{"formula": "cobalt zinc silicide Co2ZnSi", "case": "(110) thin film, ~11 Å thick, indexed on the ordered crystal's axes, outermost Co replaced by Ni", "xc": "DFT-PBEsol", "workfunction [eV]": 4.87}